Compound & Symmetry & Case & Theory & Cell volume per atom [Å³/atom] \\
\hline
HfSTe & C2/m & - & r2SCAN+D3(BJ) & 27.1 \\
lithium silver bismuth antimonide (Li$_{4}$Ag$_{2}$BiSb) & P$\bar{4}$m2 & m/n superlattice, m = 1, n = 1 & r2SCAN & 18.8 \\